Calculated properties

Formula; Case; Functional; Remark; ⁷¹Ga quadrupole coupling constant (C_Q) [MHz]
non-crystalline InGaZnO₄ formed by cooling at 3 kelvin per picosecond; "Ga atom (bonded to 4 O; 3.55 Å from the defect) at an O vacancy holding one H (charge +1; as H on metal; the missing O was bonded to 3 In and 1 Zn; nearest metals Zn at 2.0 Å, In at 2.0 Å, In at 2.7 Å, In at 3.1 Å and Ga at 3.3 Å)"; LAK on r2SCAN geometries; "such values missed their lab check; a learned potential made the glass"; -11.0